Computed values

formula, space group, case, method, remark, formation energy [eV/atom], measured
monoclinic Hg₂ZnCd₂MgO₆, "Cm, No. 8", -, PBEsol, -, -1.07, -
tetragonal Ta₂HfC₃, "I4/mmm, No. 139", -, PBEsol, -, -0.79, -
orthorhombic SnGeSc₂In₂Se₈, "C222, No. 21", -, PET-OMAD-S (machine-learned potential), -, -0.78, -
rhombohedral yttrium monochloride (YCl), "R-3m, No. 166", "2D form, number of layers: 1", LDA, -, -1.64, -
rhombohedral MoSeTe, "R3m, No. 160", -, rVV10, doubtful: it includes the strain energy of another functional's geometry, -0.31, -
GeWTe₃, -, 2D form, revPBE, doubtful: it includes the strain energy of another functional's geometry, 0.23, -
tetragonal ordered Sn₀.₅Ge₀.₅O₂, "I4₁md, No. 109", -, PBEsol, -, -1.74, -
Fe2SSe, P4mm, -, PBE+D3(BJ), doubtful, -0.43, -
tetragonal Al₂CoRh, "P4/mmm, No. 123", -, vdW-DF2, doubtful: it includes the strain energy of another functional's geometry, -0.74, -
orthorhombic barium zinc oxysulfide (BaZnOS), "Cmcm, No. 63", -, r2SCAN+D3(BJ), -, -2.12, -
rhombohedral ordered AlP₀.₅As₀.₅, "R3m, No. 160", -, TPSS, doubtful: it includes the strain energy of another functional's geometry, -0.56, -
monoclinic Nb₆AsP₅, "C2, No. 5", -, r2SCAN, doubtful: it includes the strain energy of another functional's geometry, -1.02, -
hexagonal GaAlSr₆N₆, "P-6, No. 174", -, PBE+D3(BJ), -, -0.83, -
orthorhombic germanium monosulfide, "Pnma, No. 62", -, r2SCAN, doubtful: it includes the strain energy of another functional's geometry, -0.25, formation enthalpy = -69 kJ/mol (orthorhombic)
orthorhombic Cu₄ZnCa, "Cmmm, No. 65", -, PET-MAD-S 1.6 (machine-learned potential), -, -0.18, -
rhombohedral Zr₃CN, "R3c, No. 161", -, PBE, -, -1.06, -
orthorhombic NiPtGe₂, "Pmc2₁, No. 26", -, LDA, -, -0.45, -
rhombohedral Ga₆InAs₂Sb₅, "R3m, No. 160", -, PBE, -, -0.18, -
orthorhombic GaLaSb₂, "C222₁, No. 20", -, PBEsol, -, -0.72, -
orthorhombic Sn₂AuSb₂, "Aea2, No. 41", -, PBE, doubtful: it includes the strain energy of another functional's geometry, 0.08, -
NbSn2Se6, C2/m, "sheet, 1 layer", PBE+D3(BJ), -, -0.36, -
monoclinic CdMgGa₂In₂O₈, "Pm, No. 6", -, SCAN, doubtful: it includes the strain energy of another functional's geometry, -2.01, -
hexagonal PdCu₃Zr₃Si₂, "P-62m, No. 189", -, LDA, doubtful: it includes the strain energy of another functional's geometry, -0.63, -
In6P4SbAs, C222, -, PET-OMAD-S (machine-learned potential), -, -0.16, -